First-principles data

NaGa3N3H(010) surface (Cmc21) by r2SCAN → ionization potential (IP) 2.37 eV